Simulation summary

compound, theory, electronic density of states near the Fermi level (within about 0.2 eV) [states/eV per atom], mean magnitude of the group velocity on the Fermi surface [10⁵ m/s]
sudburyite (palladium monoantimonide), rSCAN, 0.412, 8.771